Simulation summary

compound & symmetry & functional & remark & top optical phonon [cm⁻¹] \\
\hline
ZnMgS$_2$ & P3m1 & DFT-PBEsol & without LO-TO splitting & 362 \\